| Crystal | System | Method | Remark | Splitting between the two highest valence bands at K [meV] | Change in average atomic-site electrostatic potential from the bottom layer to the top layer [mV] |
|---|---|---|---|---|---|
| bilayer 3R-MoS2 with stacking sequence AbA-BcB from bottom to top | compressive normal stress of 0.5 GPa across the layers, letters run bottom to top, capital letters denote anions | HSE06 on r2SCAN+rVV10 geometries | not checked against measurements | 62 | -55.9 |
| bilayer 3R-WSe2 with stacking sequence AbA-BcB from bottom to top | anion sites in capitals, lowest plane first, at a biaxial strain of +4% | HSE06 on r2SCAN+rVV10 geometries | not checked against measurements | 64 | -57.0 |
| bilayer 3R-WS2 with stacking sequence AbA-BcB from bottom to top | anion sites in capitals, lowest plane first, at a biaxial strain of +2% | rev-vdW-DF2 with spin-orbit coupling | not checked against measurements | 76 | -66.6 |
| a parallel bilayer of H-MoTe2 in AbA BcB stacking | under a vertical pressure of 4 GPa, sites lettered from the bottom, anions in capitals | rev-vdW-DF2 with spin-orbit coupling | not checked against measurements | 136 | -97.5 |
| a bilayer of WSSe (Se-W-S from the bottom) on WSSe (S-W-Se from the bottom) in AbA BcB stacking | sites lettered from the bottom, anions in capitals | rev-vdW-DF2 with spin-orbit coupling | not checked against measurements | 51 | -36.7 |
| bilayer 3R-MoSe2 with stacking sequence AbA-BcB from bottom to top | compressive normal stress of 1 GPa across the layers, letters run bottom to top, capital letters denote anions | rev-vdW-DF2 with spin-orbit coupling | not checked against measurements | 76 | -64.4 |